DFT results

Crystal; Space group; System; Theory; Remark; ²⁷Al Fermi contact coupling A_iso [MHz]; Axial part b of the aluminum-27 hyperfine interaction (A∥ = A_iso + 2b) [MHz]
α-Al2O3; -; N at the O position (N_O), charge +2, spin 1/2, about C1 symmetry, nucleus: Al with 5 O at 1.75 to 2.08 Å and 1 N at 2.06 Å, 2.06 Å from the atom with the most spin; DD-PBE0 on HSE06 geometries; the isotropic part lacks core polarization; -12.4; 1.82
wurtzite AlN; P63mc; interstitial O, charge -1, spin 1/2, about Cs symmetry, nucleus: Al with 4 N at 1.84 to 1.89 Å, 3.68 Å from the atom with the most spin, mean of 2 alike; DD-PBE0 on HSE06 geometries; "this charge is never the stable one; the isotropic part lacks core polarization"; 1.59; 1.05